| compound | system | method | remark | result |
|---|---|---|---|---|
| bare β-Ga2O3(010) | C atom (bonded to H and 2 C, and to Ga of the surface) of intact adsorbed acetylacetone (enol), coverage 0.73 per nm² | r2SCAN+rVV10 | the surface is metastable, as it has a lower form; at best metastable, as a reacted form is lower; a bond of the surface opens | bond length d(C-H) 1.09 Å; smallest bonded C–C distance 1.42 Å; largest bonded C–C distance 1.56 Å; adsorbate–surface C–Ga bond length 2.06 Å; vertical offset Δz from the highest non-H atom of the pre-adsorption surface 1.8 Å |
| TiO₂(101) (anatase, clean surface) | C atom (in C6H14N; bonded to 3 H and C; one of 4 alike) of the adsorbed product of the step SiH3* → SiH2* + H* (earlier: SiH3(NiPr2) dissociates at its bond to NiPr2), surface coverage 0.86 nm⁻² | r2SCAN+rVV10 | the product may have lower forms | bond length d(C-H) 1.09 Å; bond distance R(C–C) 1.53 Å; vertical offset Δz from the highest non-H atom of the pre-adsorption surface 2.9 Å |
| trimethylsilylated α-cristobalite SiO₂(101) (2.4 OSiMe3/nm², 2.4 OH/nm²) | C atom (in a molecule with no bond to the surface; bonded to 3 H and C; one of 3 alike) of intact adsorbed tBuCOOH, surface coverage 0.61 nm⁻² | r2SCAN+rVV10 | one of several forms of this termination; at best metastable, as a reacted form is lower | bond length d(C-H) 1.09 Å; bond distance R(C–C) 1.54 Å; vertical offset Δz from the highest non-H atom of the pre-adsorption surface 2.0 Å |
| bare Pd(111) | C atom (in C2H6Al; bonded to 3 H and Al) of the adsorbed product of the step AlMe3 → AlMe2* + Me*, coverage 0.95 per nm² | r2SCAN+rVV10 | the product may have lower forms | bond length d(C-H) 1.09 Å; bond length d(C-Al) 1.95 Å; vertical offset Δz from the highest non-H atom of the pre-adsorption surface 3.7 Å |